{"formula": "Ta((CH3)3CN)(N(CH3)2)3 + SiHCl3 gas-phase silylation to Ta((CH3)3CN)(N(CH3)2)2(SiCl3) + HN(CH3)2", "xc": "PW6B95-D3(BJ) on a saddle from the learned potential OrbMol-v2", "remark": "not checked against measurements; DFT didn't confirm this saddle", "TS electronic energy relative to the isolated reactants (singlet surface, step 2 of 2) [kJ mol⁻¹]": 29.2}
{"formula": "gas-phase protolysis Rh(hfac)(CO)2 + (CH3)2NNH2 → Rh(CH3N(CH3)NH)(CO)2 + Hhfac", "case": "Hhfac: hexafluoroacetylacetone (enol), hfac: hexafluoroacetylacetonate", "xc": "PBE0-D3(BJ) on a saddle from the learned potential OrbMol-v2", "remark": "not checked against measurements; DFT didn't confirm this saddle", "TS electronic energy relative to the isolated reactants (singlet surface, step 2 of 2) [kJ mol⁻¹]": 9.9}
{"formula": "ligand-exchange reaction IrF6 + Al(N(CH3)2)3 → Ir(N(CH3)2)F5 + Al(N(CH3)2)2F in the gas phase", "xc": "PBE0-D3(BJ) on a saddle from the learned potential OrbMol-v2", "remark": "not checked against measurements; DFT didn't confirm this saddle; strong spin-orbit coupling is left out", "transition-state electronic energy relative to the separated reactants (quartet path, step 1 of 2) [kJ/mol]": -279.1, "transition-state electronic energy relative to the separated reactants (quartet path, step 2 of 2) [kJ/mol]": -269.6}
{"formula": "gas-phase reaction WF6 + Si(NH2)(OSiH3)3 → W(NH2)F5 + SiF(OSiH3)3", "case": "second reactant: a molecular model of an amino group on oxide; surface modeled: silicon oxynitride", "xc": "ωB97M-V on a saddle from the learned potential OrbMol-v2", "remark": "not checked against measurements; DFT didn't confirm this saddle", "TS electronic energy relative to the isolated reactants (singlet surface, step 2 of 2) [kJ mol⁻¹]": 20.7}
{"formula": "gas-phase addition pathway from CrO2Cl2 + NH3 to Cr(NH2O)(OH)Cl2", "xc": "PW6B95-D3(BJ) on a saddle from the learned potential OrbMol-v2", "remark": "not checked against measurements; DFT didn't confirm this saddle", "TS electronic energy relative to the isolated reactants (singlet surface, step 2 of 2) [kJ mol⁻¹]": 60.0}
{"formula": "gas-phase reaction W(CH3O)2Cl3 + CH3OH → W(CH3O)3Cl2 + HCl", "xc": "PBE0-D3(BJ) on a saddle from the learned potential OrbMol-v2", "remark": "not checked against measurements; DFT didn't confirm this saddle; strong spin-orbit coupling is left out", "doublet transition-state energy without ZPE, relative to the free reactants [kJ mol⁻¹]": -9.0}
{"formula": "abstraction reaction SiH(CH3)3 + F → Si(CH3)3 + HF in the gas phase", "xc": "PBE0-D3(BJ) on a saddle from the learned potential OrbMol-v2", "remark": "not checked against measurements; DFT didn't confirm this saddle", "doublet transition-state energy without ZPE, relative to the free reactants [kJ mol⁻¹]": -8.0}
{"formula": "the gas-phase protolysis WH2Cp2 + PH3 → WH(PH2)Cp2 + H2", "xc": "PW6B95-D3(BJ) on a saddle from the learned potential OrbMol-v2", "remark": "not checked against measurements; DFT didn't confirm this saddle", "TS electronic energy relative to the isolated reactants (singlet surface, step 1 of 2) [kJ mol⁻¹]": 340.0, "TS electronic energy relative to the isolated reactants (singlet surface, step 2 of 2) [kJ mol⁻¹]": 391.4}